Crystal & Symmetry & Functional & Result \\
\hline
BaMgAsH & #156 & HSE06 & theoretical minimum direct band gap 2.948 eV \\
ordered Cd$_{0.6}$Hg$_{0.4}$S$_{0.8}$Te$_{0.2}$ & #44 & N12 & volume per atom 27 Å³ per atom \\